{"compound": "gas-phase dissociation Ni(OH)(dmamp) → Ni(OH) + dmamp", "system": "dmamp: 1-dimethylamino-2-methyl-2-propoxo", "method": "r2SCAN-D4//ωB97X-D3(BJ)", "remark": "not checked against measurements; the double hybrid and the other functionals disagree", "0 K bond dissociation energy [eV]": 4.45}
{"compound": "gas-phase dissociation MnCp(CO)2(CNMe) → MnCp(CO)(CNMe) + CO", "system": "CNMe: methyl isocyanide", "method": "r2SCAN-D4//ωB97X-D3(BJ)", "remark": "not checked against measurements; the double hybrid and the other functionals disagree; a ground state's spin is unsure", "0 K bond dissociation energy [eV]": 2.36}
{"compound": "gas-phase dissociation PdCl2(cod) → PdCl(cod) + Cl", "system": "cod: 1,5-cyclooctadiene", "method": "ωB97M-V//ωB97X-D3(BJ)", "remark": "not checked against measurements", "0 K bond dissociation energy [eV]": 2.82}
{"compound": "gas-phase dissociation YCl2(OiPr) → YCl(OiPr) + Cl", "method": "CCSD(T)//ωB97X-D3(BJ)", "remark": "not checked against measurements", "0 K bond dissociation energy [eV]": 5.30}
{"compound": "gas-phase dissociation Ge(MeCp)2 → Ge(MeCp) + MeCp", "method": "r2SCAN-D4//ωB97X-D3(BJ)", "remark": "not checked against measurements", "0 K bond dissociation energy [eV]": 2.53}
{"compound": "gas-phase dissociation LaCl3(NHMe2) → LaCl3 + HNMe2", "method": "CCSD(T)//ωB97X-D3(BJ)", "remark": "not checked against measurements", "0 K bond dissociation energy [eV]": 1.48}
{"compound": "the gas-phase dissociation LaCl3(NMe3) → LaCl3 + NMe3", "method": "ωB97M-V//ωB97X-D3(BJ)", "remark": "not checked against measurements", "0 K bond dissociation energy [eV]": 1.50}
{"compound": "the gas-phase dissociation ScCl2(OtBu) → ScCl(OtBu) + Cl", "method": "PBE0-D3(BJ)//ωB97X-D3(BJ)", "remark": "not checked against measurements", "0 K bond dissociation energy [eV]": 5.21}
{"compound": "dissociation of gaseous La(NCO)3 into La(NCO)2 and NCO", "method": "B2GP-PLYP-D3(BJ)//ωB97X-D3(BJ)", "remark": "not checked against measurements", "0 K bond dissociation energy [eV]": 5.32}
{"compound": "gas-phase dissociation Co(NH2)(iPr-amd) → Co(iPr-amd) + NH2", "system": "iPr-amd: N,N'-diisopropylacetamidinato", "method": "B2GP-PLYP-D3(BJ)//ωB97X-D3(BJ)", "remark": "not checked against measurements; spin-contaminated; an electronic state is unsure", "0 K bond dissociation energy [eV]": 4.02}
{"compound": "the gas-phase dissociation Co(acac)(C2H4) → Co(acac) + C2H4", "system": "acac: acetylacetonato", "method": "r2SCAN-D4//ωB97X-D3(BJ)", "remark": "not checked against measurements", "0 K bond dissociation energy [eV]": 2.02}
{"compound": "gas-phase dissociation MoO2(OiPr) → MoO2 + OiPr", "method": "CCSD(T)//ωB97X-D3(BJ)", "remark": "not checked against measurements; some of this molecule's thresholds have a large triples correction", "0 K bond dissociation energy [eV]": 4.71}
{"compound": "gas-phase dissociation MnCp(CO)2(PF3) → Mn(CO)2(PF3) + Cp", "method": "B2GP-PLYP-D3(BJ)//ωB97X-D3(BJ)", "remark": "not checked against measurements; the double hybrid and the other functionals disagree; spin-contaminated", "0 K bond dissociation energy [eV]": 6.40}
{"compound": "the gas-phase dissociation Co(acac)(C2H4) → Co(C2H4) + acac", "system": "acac: acetylacetonato", "method": "ωB97M-V//ωB97X-D3(BJ)", "remark": "not checked against measurements; a ground state's spin is unsure; spin-contaminated", "0 K bond dissociation energy [eV]": 4.68}
{"compound": "cleavage of the ReI4–I bond in gas-phase ReI5", "method": "CCSD(T)//ωB97X-D3(BJ)", "remark": "not checked against measurements", "0 K bond dissociation energy [eV]": 1.34}
{"compound": "gas-phase dissociation Sb(OEt)3 → Sb(OEt)2 + OEt", "method": "CCSD(T)//ωB97X-D3(BJ)", "remark": "not checked against measurements; a structure keeps a stray imaginary mode", "0 K bond dissociation energy [eV]": 3.40}
{"compound": "the gas-phase dissociation Mo(CO)4(py) → Mo(CO)4 + pyridine", "system": "py: pyridine", "method": "PBE0-D3(BJ)//ωB97X-D3(BJ)", "remark": "not checked against measurements", "0 K bond dissociation energy [eV]": 1.46}
{"compound": "gas-phase dissociation Ni(OH)(hfac) → Ni(hfac) + OH", "system": "hfac: hexafluoroacetylacetonato", "method": "B2GP-PLYP-D3(BJ)//ωB97X-D3(BJ)", "remark": "not checked against measurements", "0 K bond dissociation energy [eV]": 2.88}
{"compound": "gas-phase dissociation Sc(NHMe)3 → Sc(NHMe)2 + NHMe", "method": "B2GP-PLYP-D3(BJ)//ωB97X-D3(BJ)", "remark": "not checked against measurements", "0 K bond dissociation energy [eV]": 4.02}
{"compound": "gas-phase dissociation Fe(iPr-amd)2 → Fe(iPr-amd) + iPr-amd", "system": "iPr-amd: N,N'-diisopropylacetamidinato", "method": "ωB97M-V//ωB97X-D3(BJ)", "remark": "not checked against measurements; a ground state's spin is unsure", "0 K bond dissociation energy [eV]": 4.45}
{"compound": "WOCl4·OC4H8 → WOCl3·OC4H8 + Cl, isolated molecules", "system": "thf: tetrahydrofuran", "method": "r2SCAN-D4//ωB97X-D3(BJ)", "remark": "not checked against measurements", "0 K bond dissociation energy [eV]": 2.82}
{"compound": "the gas-phase dissociation WCl5(OtBu) → WCl5 + OtBu", "method": "B2GP-PLYP-D3(BJ)//ωB97X-D3(BJ)", "remark": "not checked against measurements", "0 K bond dissociation energy [eV]": 3.39}
{"compound": "dissociation of gaseous Cr(CO)4(NH3) into Cr(CO)4 and NH3", "method": "B2GP-PLYP-D3(BJ)//ωB97X-D3(BJ)", "remark": "not checked against measurements", "0 K bond dissociation energy [eV]": 1.58}
{"compound": "the gas-phase dissociation TiCl3(dmp) → TiCl3 + dmp", "system": "dmp: 3-dimethylaminopropyl", "method": "B2GP-PLYP-D3(BJ)//ωB97X-D3(BJ)", "remark": "not checked against measurements", "0 K bond dissociation energy [eV]": 3.01}